Simulation summary

PBEsol gives CdHgS2 in P-4m2 (-2% uniaxial strain along [110]) a mean lateral strain ε_lat of 0.864 %.
r2SCAN+rVV10 predicts that GeSiCSn in Pmn2₁ (under uniaxial strain of +1% in the [001] direction) has a calculated energy gap of 0.26 eV.